Simulation summary

Task: estimate the VASP (PBE) and PyCCE result for the NV⁻ defect with cap-site Ge in 0.57% ¹³C diamond strained by (+2%, +1%, 0%).
Answer: contact coupling a of ¹³C at C1 92.2 MHz, nuclear memories per centre 0.168, Ramsey time T2* 4.12 µs and Hahn-echo time T2 1.75 ms